First-principles data

formula & space group & method & result \\
\hline
zinc metavanadate & C2/c & r2SCAN meta-GGA & 3d-projected electron count per Zn site in the occupied bands 9.9; occupied Zn 3d band centre relative to the VBM -4.13 eV; 3d-projected electron count per V site in the occupied bands 2.9; occupied V 3d band centre relative to the VBM -3.49 eV; 2p-projected electron count per O site in the occupied bands 4.8; occupied O 2p band centre relative to the VBM -2.60 eV \\
MgAu$_{11}$ intermetallic & Cmmm & r2SCAN meta-GGA & mean atomic volume 17 Å^3/atom \\
CeNiAsH$_{2}$ & P6$_{3}$/mmc & r2SCAN meta-GGA & mean atomic volume 13 Å^3/atom \\
Mn$_{3}$Co$_{4}$Al intermetallic & I4/mmm & r2SCAN meta-GGA & position of the reflectivity dip 720 nm; reflectance at the dip minimum 34 % \\